Simulation summary

| Crystal | Case | Functional | Remark | Length of the Cu–H bond [Å] | Minimum Cu–Cu bond length [Å] | Longest Cu-Cu bond distance [Å] | Cu–Al bond length to the adsorbate [Å] |
|---|---|---|---|---|---|---|---|
| bare Cu(111) | surface Cu atom (bonded to H and 9 Cu, and to Al of the adsorbate; 0.1 Å above the adsorbate-free surface's top heavy atom; one of 2 alike) beside reacted AlH3(NMe3) (split into C3H11AlN (on Cu) and H (on Cu)), coverage 1.14 per nm² | r²SCAN+rVV10 | other products may be lower | 1.63 | 2.48 | 2.61 | 2.44 |